Simulation summary

Ba3CaZr4O12 (P-42m) / r2SCAN meta-GGA / mass per unit volume: 5.786 g/cm^3 / mean nearest-neighbour distance: 2.222 Å / a-axis length: 5.867 Å / cell parameter along the c axis: 8.413 Å / mean nearest-neighbour (NN) distance of barium for a coordination number of 12: 2.969 Å / mean nearest-neighbour (NN) distance of calcium for a coordination number of 12: 2.912 Å
TlGaSSe (P-6m2), Pb incorporated on the Ga sublattice, doped with 12.5% lead / DFT-LDA / calculated energy gap between occupied and unoccupied states: 0.000 eV
TiTaAl6 (P4/mmm), Ga incorporated on the Al sublattice (next to 8 Al and 4 Ta), 1 out of 24 / GGA-PBE / a-axis length: 3.844 Å / cell parameter along the c axis: 8.631 Å / avg. dopant–NN distance (12 neighbors): 2.842 Å / volume change per atom: 0.042 %
InAlPSb (P3m1), (11-20) surface, 6.4 Å film / WC / ionization potential (IP): 5.00 eV
LiBr (I4/mmm), neutral Li vacancy, under +2% of biaxial strain in the (001) plane, 32-atom cell, Br-rich / r2SCAN meta-GGA (remark: doubtful: it includes the strain energy of another functional's geometry) / E_f: 0.86 eV
WRuO4 (Cmmm), (100) surface plane, 6.8 Å slab / r2SCAN meta-GGA / E_surf: 1.42 J/m²
Cs2TeSeO8 (I-4m2) / r2SCAN meta-GGA / DOS near E_F (about ±0.4 eV): 0.821 states/eV per atom
TaWS3Te (P3m1), neutral Te vacancy, 24-atom cell / r²SCAN+rVV10 / mean radial displacement of the defect's first coordination shell (positive outward): -0.090 Å / maximum atomic displacement in the host lattice: 0.113 Å